crystal  symmetry  system  method  remark  (2+/2-) level relative to the valence band maximum [eV]  (2+/2-) level's depth below the conduction band minimum [eV]
Ca2MgAs2  Cmc21  calcium vacancy, site 4a at 0 0.03 0  HSE06 hybrid DFT  further charges may be stable  0.22  1.68